Crystal & Symmetry & System & Method & Remark & Result \\
\hline
tetragonal PTa & I4$_{1}$md & freestanding 1.14-nm-thick (001)-oriented thin film, asymmetric slab of 8 atomic layers, ordered H adlayer (9 atoms/nm²) on the Ta-terminated top surface, T = 300 K, transport along the higher-conductance in-plane <100> direction, projected onto atomic spheres & DFT (r2SCAN) & - & fraction of the ballistic conductance carried by the adsorbed H atoms 0.2 %; G$_{layer}$/G$_{total}$ (ballistic, layer 1 from the top, Ta) 42.2 %; G$_{layer}$/G$_{total}$ (ballistic, layer 2 from the top, P) 1.6 %; G$_{layer}$/G$_{total}$ (ballistic, layer 3 from the top, Ta) 17.7 %; G$_{layer}$/G$_{total}$ (ballistic, layer 4 from the top, P) 2.1 %; G$_{layer}$/G$_{total}$ (ballistic, layer 5 from the top, Ta) 15.9 % \\
ScAl & Pm-3m & free-standing 1.52 nm diameter [100] nanowire, 32 atoms per repeat, as Al16Sc16, 300 K, current along the wire, by projection on atomic spheres & DFT (r2SCAN) & magnetic here, unlike the bulk, perhaps spuriously & ballistic conductance projected onto the under-coordinated atoms, normalised to the total 67.0 % \\
hexagonal Co & P6$_{3}$/mmc & freestanding 1.84-nm-thick (11-20)-oriented thin film, 15-layer slab at 300 K, current in the [0001] direction, from site projections within atomic spheres & DFT (PBEsol) & a lower magnetic state may have been missed & layer-resolved ballistic conductance fraction (layer 13 from the top) 6.8 %; layer-resolved ballistic conductance fraction (layer 14 from the top) 5.9 %; layer-resolved ballistic conductance fraction (layer 15 from the top) 5.8 % \\
cubic OsSi & Pm-3m & freestanding 2.97-nm-thick (111)-oriented thin film, thickness 35 atomic layers, two Si-terminated surfaces, T = 300 K, I ∥ [10-1], resolved by atomic-sphere weights & DFT (r2SCAN) & - & G$_{layer}$/G$_{total}$ (ballistic, layer 13 from the top, Si) 1.1 %; G$_{layer}$/G$_{total}$ (ballistic, layer 14 from the top, Os) 3.5 %; G$_{layer}$/G$_{total}$ (ballistic, layer 15 from the top, Si) 1.1 %; G$_{layer}$/G$_{total}$ (ballistic, layer 16 from the top, Os) 3.6 %; G$_{layer}$/G$_{total}$ (ballistic, layer 17 from the top, Si) 1.1 %; G$_{layer}$/G$_{total}$ (ballistic, layer 18 from the top, Os) 3.7 % \\